Calculated properties

baddeleyite (ZrO2), tantalum–aluminum defect pair (Ta_{Zr}–Al_{Zr}), charge 0, atom: Al with 6 O at 1.86 to 2.09 Å, part of the defect | PBEsol ΔSCF on r²SCAN geometries (remark: such values missed their lab check, which had only other elements) | Al 2p core-level shift with respect to Al_Zr in the -1 charge state: 0.13 eV
TaN(001)/a-Al2O3/TaN(001) stack, Al atom (bonded to 5 O at 1.76 to 2.12 Å; 5.0 Å into the amorphous Al2O3 from the electrode's outer plane) in a stack | PBEsol ΔSCF on r²SCAN geometries (remark: atoms' shifts narrowly missed their lab check; one small model of the interface; the stack has a lower, rebuilt form; the shift's zero is unsure by a few tenths of an eV; the frozen core made Al's shifts 12% off in test molecules) | Al 2p core-electron binding energy shift (ΔCEBE), zeroed at the mean for amorphous Al2O3 lying 3 to 5.5 Å from the metal: 0.30 eV | Al 2p ΔBE (initial state only, vs. the a-Al2O3 average taken 3–5.5 Å from the metal): 0.16 eV | Al 2p final-state shift vs. the mean BE in a-Al2O3 at 3–5.5 Å from the metal: 0.14 eV
a-Al2O3/a-InGa3Zn2O8 stack, Al atom (bonded to 4 O at 1.79 to 2.11 Å and 1 N at 1.84 Å; bonded to the added N; 3.6 Å into the amorphous Al2O3 from the interface) at an O vacancy with added N (charge -1; 5.4 Å into the amorphous Al2O3 from the interface) in a stack | HSE06 ΔSCF (remark: atoms' shifts narrowly missed their lab check; one small model of the interface; includes a wider rearrangement of the stack; the frozen core made Al's shifts 12% off in test molecules) | Al 2p binding energy shift with respect to the same atom without the defect: -0.50 eV
argutite (GeO2), silicon–aluminum defect pair (Si_{Ge}–Al_{Ge}), charge -1, atom: Al with 6 O at 1.89 to 1.91 Å, part of the defect | r²SCAN ΔSCF (remark: such values missed their lab check, which had only other elements) | Al 2p core-level shift with respect to Al_Ge in the -1 charge state: 0.09 eV | initial-state component of the Al 2p XPS chemical shift, referenced to aluminum substituting for germanium in the -1 charge state: 0.09 eV | core-hole screening contribution to the Al 2p binding-energy shift with respect to substitutional Al_Ge with charge -1: 0.00 eV
rhombohedral perovskite LaAlO3, vacancy–magnesium defect pair (Va_{O}–Mg_{Al}), charge +1, atom: Al with 5 O at 1.77 to 1.87 Å, 2.1 Å from the defect | HSE06 ΔSCF on r²SCAN geometries (remark: such values missed their lab check, which had only other elements) | ΔE_B(Al 2p) relative to the perfect crystal: 0.28 eV
metal-insulator-metal stack (monoclinic HfO2(001), Ti3AlC(001) electrodes), Al atom (bonded to 8 Ti at 2.63 to 2.84 Å and 1 Nb at 2.65 Å; bonded to the added Nb; 0.3 Å into the electrode from the electrode's outer plane) at Nb on Hf's site (2.2 Å into the monoclinic HfO2(001) from the electrode's outer plane) in a stack | LAK ΔSCF on r²SCAN geometries (remark: atoms' shifts narrowly missed their lab check; one small model of the interface; the stack's own moments are left out; the frozen core made Al's shifts 12% off in test molecules) | Al 2p binding energy shift with respect to the average peak position within the electrode without the defect: -0.81 eV
corundum (Al2O3), vacancy–yttrium defect pair (Va_{Al}–Y_{Al}), charge -3, atom: Al with 6 O at 1.79 to 2.00 Å, 2.5 Å from the defect | PBEsol ΔSCF on r²SCAN geometries (remark: such values missed their lab check, which had only other elements) | ΔE_B(Al 2p) relative to the perfect crystal: -1.58 eV
4H-SiC, carbon–aluminum defect pair (C_{i}–Al_{Si}), 4H polytype, charge +1, on the Si site with 4 C at 1.89 to 1.90 Å and the C site with 4 Si at 1.89 Å, atom: Al with 5 C at 1.93 to 2.46 Å, part of the defect | HSE06 ΔSCF on r²SCAN geometries (remark: such values missed their lab check, which had only other elements) | Al 2p core-level shift with respect to Al_Si in the -1 charge state: 1.48 eV
Al2O3/Si(001) interface, Al atom (bonded to 3 O at 1.73 to 1.84 Å and 1 Al at 2.46 Å; 1.6 Å from the defect's centre; 7.2 Å into the amorphous Al2O3 from the other interface) at an O vacancy (charge 0; 6.7 Å into the amorphous Al2O3 from the interface) in a stack | HSE06 ΔSCF (remark: atoms' shifts narrowly missed their lab check; one small model of the interface; includes a wider rearrangement of the stack; the frozen core made Al's shifts 12% off in test molecules) | E_B − ⟨E_B⟩ for Al 2p (average taken inside the amorphous Al2O3 without the defect): -1.56 eV
cubic Y2O3 in Ia-3, Al on Y's site next to Si on Y's site, charge -1, on the Y site with 6 O at 2.28 Å and the Y site with 6 O at 2.25 to 2.33 Å, atom: Al with 4 O at 1.79 to 1.88 Å, part of the defect | HSE06 ΔSCF on r²SCAN geometries (remark: such values missed their lab check, which had only other elements) | Al 2p core-level shift with respect to Al_Y in the 0 charge state: -0.72 eV
amorphous ZrO2 on amorphous Al2O3, Al atom (bonded to 4 O at 1.84 to 1.87 Å; 1.7 Å from the defect's centre; 2.7 Å into the amorphous Al2O3 from the interface) at an O vacancy (charge 0; 1.1 Å into the amorphous Al2O3 from the interface) in a stack | HSE06 ΔSCF (remark: atoms' shifts narrowly missed their lab check; one small model of the interface; the frozen core made Al's shifts 12% off in test molecules) | Al 2p binding energy shift with respect to the same atom without the defect: -0.93 eV
AlN, vacancy–scandium defect pair (Va_{N}–Sc_{Al}), charge +1, atom: Al with 3 N at 1.85 to 1.88 Å, 1.9 Å from the defect | HSE06 ΔSCF on r²SCAN geometries (remark: such values missed their lab check, which had only other elements) | ΔE_B(Al 2p) relative to the perfect crystal: 0.68 eV